Computed values

## reaction Ru(EtCp)* → Ru(cyclo[C(CH2CH2)CHCHCHCH])* + H* on Ru(10-11)
rev-vdW-DF2 results
C–H distance in the transition state, breaking bond: 1.54 Å
modulus of the imaginary harmonic frequency of the transition structure on a rigid slab: 908 1/cm
net Bader charge on the adsorbate in the activated complex: -0.07 e
ZPE correction to the forward barrier: -0.14 eV

## reaction CCCCHO* + O* → CCCCO* + OH* on the Mo(110) surface
rev-vdW-DF2 results
C–H distance in the transition state, breaking bond: 1.65 Å
forming H-O bond distance at the TS: 1.11 Å
modulus of the imaginary harmonic frequency of the transition structure on a rigid slab: 712 1/cm
net Bader charge on the adsorbate in the activated complex: -3.15 e
ZPE correction to the forward barrier: -0.16 eV